Simulation summary

C2H2(ad) → CHC(ad) + H(ad) on Al/Ni-terminated NiAl(110) precovered with 12.8 × 10¹⁴ Al atoms/cm², slab area 0.94 × 10⁻¹⁴ cm² per cell; r2SCAN+rVV10//rev-vdW-DF2 (remark: not checked against measurements; an adsorbed state may be short-lived); reaction energy (each species adsorbed separately) 0.97 eV
gas-phase reaction PdCp(allyl) + NH3 → PdCp(NH2) + propene; r2SCAN-D4//PBE0-D3(BJ) (remark: not checked against measurements; a ground state's spin is unsure); reaction enthalpy at 298 K 150.7 kJ/mol
the gas-phase dissociation TeEtF → TeEt + F; B2GP-PLYP-D3(BJ)//ωB97X-D3(BJ) (remark: not checked against measurements); bond dissociation energy at 0 K 3.51 eV
gaseous VO2F, name: fluorodioxovanadium; CCSD(T)//ωB97X-D3(BJ) (remark: not checked against measurements; spin-contaminated); vertical ionization energy 12.05 eV; adiabatic ionization energy 11.55 eV
aqueous-phase scission of the silicon–oxygen bond in Si(OH)3-OSiF3 (a molecular model for SiO2) by HF, plus 3 explicit H2O, etchant conc. 1 M, proceeding associatively; ωB97M-V/SMD//B3LYP-D4 (remark: this method missed its lab check); electronic energy of the reactant complex relative to the separated reactants -38.8 kJ/mol; electronic energy of the first transition state relative to the separated reactants (Si-F forms and 2 H transfers) -20.3 kJ/mol; electronic energy of the intermediate relative to the separated reactants (adduct) -51.1 kJ/mol; electronic energy of the second transition state relative to the separated reactants (Si-O breaks and H transfer) -26.3 kJ/mol; electronic energy of the product complex relative to the separated reactants -59.0 kJ/mol
decomposition of the HF adsorbate to F and H adatoms on iridium (111); harmonic transition-state theory on r2SCAN+rVV10//rev-vdW-DF2 (remark: the same calculation in rev-vdW-DF2 missed its lab check on barriers); log10 of the forward rate constant in s⁻¹ (200 °C) 7.7; log10 of the forward rate constant in s⁻¹ (300 °C) 8.2; log10 of the forward rate constant in s⁻¹ (400 °C) 8.6; log10 of the backward rate constant in s⁻¹ (300 °C, per site at unit coverages) 7.3; log10 of the reaction probability per collision from the gas (300 °C) -3.4
gaseous InH(NEtMe), name: (ethylmethylamido)hydridoindium; ωB97M-V without VV10//ωB97X-D3(BJ) (remark: not checked against measurements); mean static electronic polarizability 14.1 Å³
one Cr atom on free-standing monolayer h-BN with a single B vacancy, at 6% biaxial tension; r2SCAN+rVV10 (remark: this method missed its lab check); binding energy (at its deepest site, against the free atom, positive if bound) 9.34 eV; energy relative to the free atom (at the transition state for passing through) -8.87 eV; energy relative to bulk Cr (at its deepest site) -5.59 eV; energy relative to bulk Cr (at the transition state for passing through) -5.12 eV; energy relative to an adatom on the pristine sheet (at its deepest site) -9.00 eV; energy relative to an adatom on the pristine sheet (at the transition state for passing through) -8.53 eV
cubic indium sesquioxide, boron interstitial, charge state +3; r²SCAN; on-site force constant of B (softest direction) 23.5 eV/Å²; on-site force constant of B (intermediate direction) 29.6 eV/Å²; on-site force constant of B (stiffest direction) 32.3 eV/Å²
C (space group Fd-3m), B on C's site next to Be on C's site, charge 0, nearly C3v symmetry; RPBE at r2SCAN's lattice; mean distance from B to 3 C neighbours (for the defect's B) 1.532 Å; mean distance from Be to 2 C neighbours (for the defect's Be) 1.599 Å
amorphous oxide with a metal composition of In:Ga:Zn = 1:4:1, O vacancy (charge +1; the missing O was bonded to 3 Ga; nearest metals Ga at 1.6 Å, Ga at 1.8 Å, Ga at 2.4 Å, Ga at 3.6 Å and Ga at 3.7 Å); LAK on r2SCAN geometries (remark: not checked against measurements; a learned potential made the glass; this form is never the stable one in HSE06); standard deviation of the whole ESR pattern from In, Ga and H hyperfine splittings 62.3 mT; standard deviation of the whole ESR pattern from In, Ga and H hyperfine splittings (without the nucleus that adds most) 31.6 mT; participation ratio of the spin (as a share of a cell of about 170 atoms) 0.044
gas-phase dissociation InH2Me⁻ → InH2⁻ + CH3; ωB97M-V//ωB97X-D3(BJ) (remark: not checked against measurements); dissociation energy at 0 K 1.77 eV
H-terminated Ru(0001) with one H atom in every fcc hollow, reaction HfCp(NMe2)3 → Hf(C5H5)(NMe2)2* + NMe2* (HfCp(NMe2)3 = (cyclopentadienyl)tris(dimethylamido)hafnium), 1.01 nm² of surface per supercell; rev-vdW-DF2//r2SCAN+rVV10 (remark: not checked against measurements); reaction energy (from the separated reactants to the adsorbed products) 0.23 eV
polar orthorhombic (Pca21) HfO2 with Ca on 3.12% of the cation sites and compensating vacancies on 1.56% of the O sites, (111) film at -2% biaxial strain, one quasi-random Hf31CaO63 cell; r2SCAN+rVV10; effective coordination number of Ca 5.9; mean bond length of Ca 2.275 Å; effective coordination number of Hf 6.7; mean bond length of Hf 2.115 Å; effective coordination number of O 3.4; mean bond length of O 2.116 Å
amorphous WO3 with an OH density of 4.1 nm⁻², as a model of native W oxide, reaction O-[C3H9Si]* + Ru(EtCp)2 → O-Ru(EtCp)* + [C3H9Si]EtCp (Ru(EtCp)2 = bis(ethylcyclopentadienyl)ruthenium) at a full inhibitor layer of (dimethylamino)trimethylsilane (bound by SiMe3(NMe2) + H* → SiC3H9* + C2H7N; 2.7 per nm²), 1.46 nm² of surface per supercell; optB88-vdW//r2SCAN+rVV10 (remark: not checked against measurements; from a constrained structure, not a true saddle; one patch of a glass that a learned potential made); transition-state energy (relative to the separated reactants) 4.07 eV; activation barrier (from the adsorbed state) 4.95 eV
decomposition of MoCl3* into MoCl2* and Cl* over the Mo/Si-terminated (110) facet of MoSi2 in its tetragonal phase; harmonic transition-state theory on rev-vdW-DF2 (remark: this method missed its lab check on barriers; no saddle, and the path may rise further); log10 of the forward rate constant in s⁻¹ (200 °C) 11.7; log10 of the forward rate constant in s⁻¹ (300 °C) 11.8; log10 of the forward rate constant in s⁻¹ (400 °C) 11.9; log10 of the backward rate constant in s⁻¹ (300 °C, per site at unit coverages) 11.4